DFT results

r²SCAN+rVV10 gives a surface W atom (bonded to 10 W, and to C and W of the adsorbate; level with the adsorbate-free surface's top heavy atom) beside the adsorbed product of the step W(CO)5* → W(CO)4* + CO* (earlier: W(CO)6 dissociates at its bond to CO) on adsorbate-free W(110) (adsorbed at a surface density of 0.88 × 10¹⁴ per cm²) (remark: the product may have lower forms) a lower end of the W–W bond-length range of 2.64 Å, a longest W–W bond of 3.45 Å, a bond length between surface W and adsorbate C of 2.16 Å and a tungsten–tungsten bond length to the adsorbed species of 2.69 Å.